With GGA-PBEsol, we obtain for Na2SrBe2F8 in R-3m (+2.4% shear strain between [11-20] and [1-100]) a tangential stress of 0.442 GPa.
Calculations on fluorite-type AuIn2 (+5.4% shear strain between [001] and [110]) with r2SCAN meta-GGA yield a tangential stress of 1.482 GPa.